Compound, Space group, System, Functional, Result
RbPd₂Se₃, P3̄m1, -, r2SCAN with independent particles and HSE06's gap, limiting solar efficiency of a film 50 nm thick 24.0 %
Ta₂BeSi, Amm2, "wavelength: 633, thickness: 10", GGA-PBEsol, yellowness b* 4; chroma C* 4; share of sunlight that a flat surface absorbs 44 %; transmittance of daylight through a film 10 nm thick 23 %; width of the hyperbolic range of photon energy 0.00 eV; contrast of the reflectance between polarisations at 633 nm 2 points